compound	space group	case	theory	remark	result
ordered Si0.5Ge0.25Sn0.25	Pmm2, No. 25	As_{Sn} defect (next to 2 Ge and 2 Sn), 1 out of 8	DFT (LDA)	-	substitution energy 0.02 eV
Pu4As3P	Pm-3m	-	DFT-PBEsol	-	net spin moment 2.49 μ_B/atom
CaMgYZn(110) surface	F-43m, No. 216	10.4 Å slab	DFT (r2SCAN)	-	surface energy γ 0.84 J/m²
TaCoNiSi3(11-20) surface	R3m, No. 160	7.7 Å slab	DFT (r2SCAN)	-	mean distance to the closest neighbouring atom 2.291 angstrom; film thickness t from the outermost nuclear positions 5.893 angstrom; minimum interatomic distance 2.244 angstrom
KSnFI2	P21/m, No. 11	-	SevenNet-0+D3(BJ) (machine-learned potential)	doubtful: it relaxed to a cell whose proportions differ from the given one's by over 8%	bulk modulus B 12 GPa
Sc3SbSe2	C2/c, No. 15	S_{Se} defect (site 1 of 2), 1 out of 12	optB88-vdW	doubtful: it includes the strain energy of another functional's geometry	substitution energy -0.82 eV
D022 NbPd3	I4/mmm	Cd substituting for Pd (site 1 of 2), 1 in 27	PET-MAD-S 1.6 (machine-learned potential)	-	substitution energy 0.80 eV
Ru5NiPt2	C2/m, No. 12	-	DFT (r2SCAN)	-	average distance between Pt and its 12 nearest neighbours 2.684 angstrom; average distance between Ni and its 12 nearest neighbours 2.684 angstrom
AgC4N3	Ima2, No. 46	Au_{Ag} defect, 1 out of 6	rVV10	-	substitution energy 0.58 eV
CdZn2Se2Te	P3m1, No. 156	-	Stillinger-Weber (force field)	-	bulk modulus B 63 GPa
PtPdZn4	C2/m, No. 12	-	DFT (r2SCAN)	-	density of electronic states g(E) within roughly 0.2 eV on either side of the Fermi level 0.268 states/eV per atom
Ti2VMo2(0001) surface	R-3m, No. 166	4.5 Å slab	hybrid DFT (HSE06)	-	work function φ 3.46 eV
ordered BaZn0.75Cd0.25OS	Cm, No. 8	-	SevenNet-0+D3(BJ) (machine-learned potential)	-	polycrystalline transverse sound velocity 2.056 km s⁻¹; θD from the mean sound velocity 244.6 K
VPt8	-	(110)-oriented film, ~12 Å thick, outermost Pt replaced by Pd	DFT-PBEsol	-	work function φ 4.95 eV
Nb3In	Pm-3n	Hg substituting for In, 1 in 8	DFT (r2SCAN)	-	density of electronic states g(E) within roughly 0.4 eV on either side of the Fermi level 1.237 states/eV per atom
Cd4Hg3S6Se	R3m, No. 160	-	PBE0	doubtful	calculated largest eigenvalue gap in the neighborhood of the Fermi level 1.295 eV
Sr2Ir3AgSn4	P-4m2, No. 115	Cd_{Ag} defect, 1 out of 4	r2SCAN+SOC	doubtful: it includes the strain energy of another functional's geometry	substitution energy 0.19 eV
BaTi4S8	R-3m, No. 166	-	DFT (r2SCAN)	-	E_form -1.77 eV/atom
Ag4Al3	Immm, No. 71	V_{Ag}^× defect (next to 7 Ag and 5 Al), 35-atom cell, Ag-rich growth conditions	PET-OMat-S (machine-learned potential)	-	defect formation energy 0.71 eV
Mg2C3	C2/m	(100) surface, 14.0 Å film	r2SCAN+D3(BJ)	-	IP 4.10 eV
Ti2TaFe(110) surface	P4/mmm, No. 123	10.5 Å slab	r2SCAN+rVV10	-	density of electronic states g(E) within roughly 0.2 eV on either side of the Fermi level 0.839 states/eV per atom
Zr3CuN	Cmcm, No. 63	-	hybrid DFT (HSE06)	-	calculated band gap 0.00 eV
Ta2NbP	Cmcm, No. 63	-	DFT-PBEsol	without LO-TO splitting	maximum zone-center phonon frequency (no LO-TO splitting) 409 1/cm
VSn2S6	R-3, No. 148	-	rVV10	-	volume 21.8 Å³ per atom
Mg5Pt20Zn13Sn2	P1	far pair	DFT (r2SCAN)	doubtful	defect–defect interaction energy (negative if attractive) 0.227 eV
In2GaPAs2	P1, No. 1	-	HSEsol	-	calculated largest eigenvalue gap in the neighborhood of the Fermi level 0.803 eV; calculated HOMO-LUMO gap 0.803 eV
Ti2Nb2CN3(110) surface	P4mm, No. 99	8.7 Å slab	DFT (r2SCAN)	-	surface energy γ 1.37 J/m²
Ti2TaMn	P4/mmm	(110) surface, 16.8 Å film	rev-vdW-DF2	-	density of electronic states g(E) within roughly 0.2 eV on either side of the Fermi level 1.011 states/eV per atom
Tl2CdSiTe4	I-42m, No. 121	-	DFT (r2SCAN)	-	volume 32.7 Å³ per atom
Zr3Pd2Al	P4/mmm	(101) surface, 11.7 Å film	DFT-PBEsol	-	mean distance to the closest neighbouring atom 2.804 angstrom; film thickness t from the outermost nuclear positions 11.13 angstrom; minimum interatomic distance 2.757 angstrom
FeCo5Ga6	C2/m, No. 12	Cd_{Ga} defect (next to 6 Co and 2 Fe), 1 out of 12	PET-MAD-S 1.6 (machine-learned potential)	-	substitution energy 1.78 eV
ordered Mg0.2Cd0.8Se0.4Te0.6(010) surface	Cm, No. 8	8.9 Å slab	PBEsol+D3(BJ)	-	IP 5.49 eV